First-principles data

Compound; Space group; Case; Method; Remark; Result
LiOH; P4/nmm; -; r2SCAN+rVV10; -; "rigidity modulus 12 GPa; elastic modulus (E) 32 GPa"
KAcTe2; R-3m; -; r2SCAN+rVV10; -; volume 40.7 Å3/atom
YMoN2; Pnma; (012) surface; DFT (r2SCAN); -; γ_surf 1.83 J/m^2
ErMn2H6; F-43m; -; DFT (r2SCAN); 4f moments left out; net magnetization 0.00 μ_B/atom
Ca2Sn; Pnma; -; DFT (r2SCAN); -; high-frequency dielectric constant ε∞ (r2SCAN) 14.18
K2Cr3Hf4Si3O24; C2; -; DFT (r2SCAN); -; volume 15.9 Å3/atom
Li3Se4; C2; -; r2SCAN+rVV10; -; net magnetization 0.00 μ_B/atom
NOF3; Pnma; -; HSE06+D3; -; net magnetization 0.00 μ_B/atom